{"formula": "Co3MoSi4", "sg": "R3, #146", "xc": "LAK", "remark": "doubtful: it includes the strain energy of another functional's geometry", "enthalpy of formation [eV per atom]": -0.12}
{"formula": "CsOsF6", "sg": "R-3m", "xc": "DFT-PBEsol", "remark": "doubtful: two programs disagree under PBEsol", "enthalpy of formation [eV per atom]": -2.15}
{"formula": "GaSeF", "sg": "C2/m, #12", "xc": "SevenNet-0+D3(BJ) (machine-learned potential)", "enthalpy of formation [eV per atom]": -1.40}
{"formula": "Al8Cu3NiRu4", "sg": "Amm2, #38", "xc": "DFT (r2SCAN)", "enthalpy of formation [eV per atom]": -0.61}
{"formula": "CuSnOS", "sg": "P4/nmm", "xc": "rev-vdW-DF2", "enthalpy of formation [eV per atom]": -0.64}
{"formula": "CuLaP", "sg": "P63/mmc, #194", "xc": "PET-OMAD-S (machine-learned potential)", "enthalpy of formation [eV per atom]": -1.02}
{"formula": "Sn4Ta2Sc", "sg": "I4/mmm, #139", "xc": "r2SCAN+D3(BJ)-ATM", "enthalpy of formation [eV per atom]": 0.07}
{"formula": "Al2Ti2HfN5", "sg": "R-3m, #166", "xc": "PET-OMat-S (machine-learned potential)", "enthalpy of formation [eV per atom]": -1.48}
{"formula": "TaCoNi2O6", "sg": "R3, #146", "xc": "DFT (r2SCAN)", "enthalpy of formation [eV per atom]": -1.81}
{"formula": "Be2Mg5ZnS8", "sg": "C2", "xc": "SG4", "enthalpy of formation [eV per atom]": -1.14}
{"formula": "CsLaCdCl6", "sg": "P312", "xc": "AM05", "remark": "doubtful: it includes the strain energy of another functional's geometry", "enthalpy of formation [eV per atom]": -1.94}
{"formula": "Nb2SnO6", "sg": "C2/c, #15", "xc": "mBEEF", "enthalpy of formation [eV per atom]": -2.61}
{"formula": "Ga5PdRu4", "sg": "P4/mmm, #123", "xc": "r2SCAN+SOC", "enthalpy of formation [eV per atom]": -0.41}
{"formula": "ordered Ge0.5Sn0.5Ta2C2", "sg": "I-4, #82", "xc": "PET-OMat-S (machine-learned potential)", "enthalpy of formation [eV per atom]": 0.38}
{"formula": "ZrFeRhIn", "sg": "F-43m", "xc": "MACE-MPA-0 (machine-learned potential)", "enthalpy of formation [eV per atom]": -0.38}
{"formula": "Al6WTi", "sg": "C2/m, #12", "xc": "rev-vdW-DF2", "remark": "doubtful: it includes the strain energy of another functional's geometry", "enthalpy of formation [eV per atom]": -0.30}